DFT results

Calculations on B on Ga's site next to Mg on Ga's site in wurtzite GaN [P63mc] (charge 0, spin 1/2, about C1 symmetry, nucleus: Ga with 4 N at 1.92 to 1.94 Å, 1.94 Å from the atom with the most spin) with HSE06 (remark: the isotropic part lacks core polarization) yield a gallium-69 contact hyperfine constant of -95.3 MHz and an axial hyperfine coupling constant b of ⁶⁹Ga (with A∥ = a + 2b) of 3.24 MHz.